one-shot HSE06 on r2SCAN+rVV10 orbitals and geometries gives a free-standing (011) film of 8 cation layers cut from polar orthorhombic (Pca21) ZrO2 (polar axis c, 1×2 cell, with 1 × (F⁻ added on the positive face and O replaced by F on the negative face) per 76 Å² cell) (remark: not checked against measurements; the bare film is only metastable; it may have no barrier to the lower form; only metastable) an ionization potential change ΔI compared with the bare slab (bulk valence band top to vacuum level, both faces averaged) of 1.12 eV.
r2SCAN+rVV10 predicts that a freestanding (100)-oriented Hf0.5Zr0.5O2 thin film 6 cation layers thick, cut from the ferroelectric orthorhombic Pca2_1 phase (Ps along c, interleaved Hf and Zr atomic layers, double-sided H2O adsorption, 3 per side per 26 Å² cell) (remark: not checked against measurements; the bare film is only metastable; some molecules are loosely bound and turn easily; sensitive to the arrangement of H) has an ionization potential change ΔI compared with the bare slab (bulk valence band top to vacuum level, both faces averaged) of -1.98 eV.
one-shot HSE06 on r2SCAN+rVV10 orbitals and geometries gives a free-standing (100) film of 6 cation layers cut from α-PbO2-type (Pbcn) TiO2 (indexed on a 4.5 × 5.5 × 4.9 Å cell, with 3 H2O taken up on each face per 27 Å² cell) (remark: not checked against measurements; some molecules are loosely bound and turn easily; sensitive to the arrangement of H) an ionization potential change ΔI compared with the bare slab (bulk valence band top to vacuum level, both faces averaged) of -0.84 eV.
one-shot HSE06 on r2SCAN+rVV10 orbitals and geometries predicts that the 6-cation-layer free-standing (001) slab of C2/m θ-Al2O3 (indices based on a 11.8 × 2.9 × 5.6 Å unit cell, 2×1 supercell, coverage of 2 H2O per 34 Å² on each side) (remark: not checked against measurements; sensitive to the arrangement of H) has an ionization potential change ΔI compared with the bare slab (bulk valence band top to vacuum level, both faces averaged) of -3.18 eV.
r2SCAN+rVV10 predicts that a free-standing (111) film of 5 cation layers cut from non-polar orthorhombic (Pbcn) HfO2 (indexed on a 4.9 × 5.7 × 5.2 Å cell, with 4 H2O taken up on each face per 48 Å² cell) (remark: not checked against measurements; the bare film is only metastable; some molecules are loosely bound and turn easily; sensitive to the arrangement of H) has an ionization potential change ΔI compared with the bare slab (bulk valence band top to vacuum level, both faces averaged) of -0.78 eV.